First-principles data

1. Ag₅TmBa₂S₆ (space group C2/m): r²SCAN hole mass along the b-axis 0.61 mₑ, hole effective mass at 23 degrees from the crystallographic c direction 1.3 mₑ, hole effective mass at 13° from [101] 2.6 mₑ
2. InScZnSe₃ (space group P2₁/m): r2SCAN+rVV10 nearest-neighbour bond length d(Zn–Se) 2.42 Å, nearest-neighbour bond length d(Sc–Se) 2.65 Å, nearest-neighbour bond length d(In–Se) 3.08 Å
3. Zn₅Ni₆Ge (space group Immm): r²SCAN average volume of nickel atoms by Bader partitioning 11.9 Å^3, average volume of zinc atoms by Bader partitioning 11.2 Å^3, average volume of germanium atoms by Bader partitioning 13.0 Å^3
4. MoFeSr₃O₇ (space group I4mm): r2SCAN+U energy offset ΔE to the next same-spin valence band 1.07 eV